Zr3P(010) in Pnma; r²SCAN; surface energy 1.88 J/m²
film of Fm-3m NiSi2(110) on Fm-3m MgO(100); r2SCAN+rVV10 with HSE06 band edges (remark: this method failed a lab check: a barrier's change between two metals on one substrate); electron barrier 4.63 eV; hole barrier 2.06 eV
P63mc BeO(0001)A grown on R-3m NaRhO2(0001); r2SCAN+rVV10 with HSE06 band edges; valence offset (film less substrate) -3.49 eV; conduction offset (film less substrate) 2.86 eV
Fm-3m LuS(100) on a Fm-3m MgS(100) substrate, coincidence cell 2; r2SCAN+rVV10; shortest distance across 2.99 Å; interface dipole -0.159 eV